Calculated properties

With HSE06, we obtain for a two-dimensional (2D) nanosheet of MoSe$_2$ (molybdenum(IV) selenide) a theoretical E$_g$ (direct) of 1.896 eV.

Calculations on AuITe$_2$ (space group Pmma) (+4.5% [010]/[100] shear strain) with r2SCAN (remark: doubtful) yield an electronic DOS in a window of about ±0.2 eV centered on the Fermi energy of 0.103 states/eV per atom.

With PBEsol, we obtain for Hg$_2$MgSe$_4$Zn (space group Pmm2) (at the lattice parameters of MgHg$_2$ZnS$_4$) a theoretical E$_g$ (direct) of 0.359 eV.

With GFN1-xTB (tight binding), we obtain for ordered GaP$_{0.5}$As$_{0.5}$ (space group Pmn2$_1$) ((001) plane strained biaxially by -1%) an average volume per atom of 23.0 Å³/atom.

Calculations on CoFeMnPt (space group P4mm) with PBEsol yield an electronic DOS in a window of about ±0.2 eV centered on the Fermi energy of 0.789 states/eV per atom and a maximum spin magnetic moment on a single atom of 3.391 μ_B.

With SevenNet-l3i5 (machine-learned potential), we obtain for ordered Si$_{0.5}$Sn$_{0.5}$ (space group P3m1) an average volume per atom of 27.6 Å³/atom.

Calculations on Se$_8$Sn$_3$Ti (space group P$\bar{3}$m1) (uniaxial strain ε = -1% along [1$\bar{1}$00]) with MACE-MPA-0+D3(BJ) (machine-learned potential) yield an average volume per atom of 24.6 Å³/atom.

With SevenNet-l3i5 (machine-learned potential), we obtain for BiCaNa$_3$Se$_4$ (space group P$\bar{4}$3m) a B$_0$ of 27 GPa.

With PBE+D3(BJ), we obtain for Mo4SSe7 (space group P3m1) (+0.5% biaxial strain in the (0001) plane) an average volume per atom of 19.5 Å³/atom.

With r2SCAN, we obtain for CdMg$_2$Se$_5$Zn$_2$ (space group Imm2) a low-frequency dielectric constant of 8.4.

Calculations on marcasite-type iron diselenide (space group Pnnm) with HSE06 (remark: doubtful) yield a theoretical E$_g$ (direct) of 2.094 eV.

Calculations on As$_2$BGa$_5$N$_4$ (space group P3m1) with r2SCAN+rVV10 yield a theoretical band gap of 0.00 eV.